## non-crystalline HfF4, ligand transfer F* + AlCl(CH3)2 → CH3* + AlFCl(CH3), which hands CH3 to a top Hf atom (originally bonded to 6 F), 1.39 nm^2 surface supercell
r2SCAN+rVV10 results
remark: one site of one small amorphous model
C-Hf distance of the newly formed bond in the product: 2.17 angstrom